Computed values

compound; system; theory; remark; energy of the transition state less that on the clean surface, both relative to the gas [eV]
the reaction MoH2Cp2* + O* → MoH2(cyclo[CCHCHCHCH])(Cp)* + OH* on Mo(110) precovered with 11.4 O per nm²; 1.75 nm² cell; optB88-vdW//rev-vdW-DF2; "the same calculation in rev-vdW-DF2 missed its lab check on clean surfaces' barriers; the layer has a lower arrangement that the search missed; the layer rearranges into a higher form than its reference, and a lower one may exist; it binds differently on the clean surface; the clean surface's cell may differ in width"; 3.25
splitting of surface-bound NH₃ into surface-bound NH₂ and H on the ruthenium (0001) surface already carrying 1.3 cyclopentadienyl ligands per square nanometer; 1.59 nm² cell; rev-vdW-DF2; "this method missed its lab check on clean surfaces' barriers; the clean surface's cell may differ in width"; 0.12